Simulation summary

A substitutional Fe impurity at the Co site (Fe_Co) (site 1 of 4) in trigonal intermetallic Sc₃Co₈Sn (P3m1) (1 out of 24) was studied in r²SCAN, where its substitutional energy equals -0.04 eV.

The neutral P vacancy (V_P) (site 6 of 7) in orthorhombic indium gallium aluminum phosphide (InGa₂Al₄P₇) (Imm2) (28-atom supercell, elemental reference states) was studied in r²SCAN, where its E_form equals 3.46 eV.

Within PBEsol, the (110) surface of Y5Pd4In (P4/mmm) (4.9 Å film) is found to have an E_vac − E_F of 3.13 eV.

tetragonal intermetallic CoPtNi₂Al₂ (P4mm) was studied in r²SCAN, where its magnetic moment equals 0.30 μ_B/atom.

Within MACE-MPA-0 (machine-learned potential), monoclinic Mo₃Si₄Ge₂ (C2) is found to have a modulus of rigidity (Hill average) of 139.0 GPa, a Hill Young's modulus E_H of 344.7 GPa, a max. Γ phonon freq. (computed cell) of 367.7 cm-1, an excess enthalpy over a mechanical mixture of P6222 MoSi₂ and P6222 MoGe₂ of 29.80 meV atom⁻¹, a Voigt-Reuss-Hill Poisson ratio ν_VRH of 0.240 and a longitudinal sound speed in the polycrystalline material of 7.536 km/s.

Within PET-MAD-S 1.6 (machine-learned potential), the (0001) trigonal intermetallic Pt₇Ag₂ surface (P3̄1m) (20.7 Å thick film) is found to have a surface formation energy of 1.42 J m-2.

Sc5Pt4Sn (P4/mmm) was studied in PBEsol, where its volume equals 18.3 Å³ per atom.

monoclinic cesium potassium lithium antimonide (Cs₃KLi₂Sb₂) (Pm) was studied in PET-MAD-S 1.6 (machine-learned potential), where its modulus of rigidity (Hill average) equals 7.06 GPa, its Hill Young's modulus E_H equals 17.99 GPa, its max. Γ phonon freq. (computed cell) equals 452.6 cm-1, its excess enthalpy over a mechanical mixture of Cmcm K₂LiSb and Cmcm Cs₂LiSb equals 6.490 meV atom⁻¹, its Voigt-Reuss-Hill Poisson ratio ν_VRH equals 0.274 and its longitudinal sound speed in the polycrystalline material equals 2.551 km/s.

Within PBEsol, a neutral native Se interstitial (Seᵢ) in rhombohedral Y₈Si₃Te₃Se (R3̄m) (supercell of 30 atoms) is found to have an electronic DOS in a window of about ±0.4 eV centered on the Fermi energy of 0.344 states/eV per atom.

Within PBEsol, a substitutional Al impurity at the Ge site (Al_Ge) in monoclinic ordered WGe₀.₅Si₁.₅ (P2₁/m) (1 out of 4) is found to have an electronic DOS in a window of about ±0.4 eV centered on the Fermi energy of 0.215 states/eV per atom.

Co substituting for Ta in TaTe4 (C2/c) (1 in 6) was studied in TM (remark: doubtful: the moment doesn't fit the electron count, so bands are partly filled on this k-mesh), where its total spin magnetic moment of the cell equals 2.981 Bohr magnetons and its maximum site-projected spin moment equals 1.909 Bohr magnetons.

Within HSE06, the (11-20) surface of CoPdNi2 (P-6m2) (3.8 Å film) is found to have an electronic DOS in a window of about ±0.2 eV centered on the Fermi energy of 0.223 states/eV per atom, a spin polarization near the Fermi level of -7.54 % and a maximum site-projected spin moment of 2.292 Bohr magnetons.

cubic ordered W₀.₅Mo₀.₅ (Fd3̄m) was studied in r2SCAN+SOC (remark: doubtful), where its electronic DOS in a window of about ±0.2 eV centered on the Fermi energy equals 0.432 states/eV per atom and its ⟨v_F⟩ equals 5.395 10⁵ m/s.

tetragonal manganese silicide (Mn₅Si) (P4/mmm) was studied in LDA (remark: doubtful: it includes the strain energy of another functional's geometry), where its E_form equals -0.11 eV per atom.

A neutral Li interstitial (Liᵢ) in monoclinic GaAl₇P₇As (Cm) (supercell of 32 atoms) was studied in HSE06, where its calculated largest eigenvalue gap in the neighborhood of the Fermi level equals 2.045 eV and its calculated gap between the highest occupied and lowest unoccupied levels equals 0.000 eV.

the (101̄0) ReB2-type ruthenium diboride surface (P6₃/mmc) (7.5 Å thick film) was studied in WC (remark: doubtful: it includes the strain energy of another functional's geometry), where its surface formation energy equals 2.68 J m-2.

Mn substituting for Cu in RhCuSe4 (P2/m) (1 in 4) was studied in r²SCAN, where its substitutional energy equals -0.92 eV.

Within AM05, orthorhombic intermetallic MgZnSn (Cmc2₁) (remark: doubtful) is found to have an electronic DOS in a window of about ±0.4 eV centered on the Fermi energy of 0.245 states/eV per atom.

Within PBEsol, the (100) face of orthorhombic yttrium zinc nitride (Y₃ZnN) (Cmcm) (7.0 Å thick film) is found to have an electronic DOS in a window of about ±0.4 eV centered on the Fermi energy of 0.728 states/eV per atom.

the (112̄0) trigonal potassium chromium disulfide surface (P3̄m1) (7.2 Å thick film) was studied in PBEsol+DMFT, where its largest lasting magnetic moment of any d shell in the paramagnetic regime equals 3.107 Bohr magnetons and its largest instantaneous d-electron local moment equals 3.309 Bohr magnetons.

InAl2As3 (Pmn21) was studied in PET-OMat-S (machine-learned potential), where its E_form equals -0.38 eV per atom.

Within PET-OMAD-S (machine-learned potential), the neutral P vacancy (V_P) (site 3 of 3) in orthorhombic GaAl₅P₃As₃ (Pmm2) (24-atom supercell, elemental reference states) is found to have an E_form of 3.09 eV.

Within HSE06, the (100) tetragonal Na₂TlPO₄ surface (I4̄2m) (14.1 Å thick film) is found to have a surface formation energy of 0.49 J m-2.

the (100) tetragonal intermetallic Rh₄Co₅ surface (I4/mmm) (7.7 Å thick film) was studied in HISS (remark: doubtful: the run may have ended in a false, metastable or unconverged electronic or spin state), where its magnetic moment equals 1.71 μ_B/atom.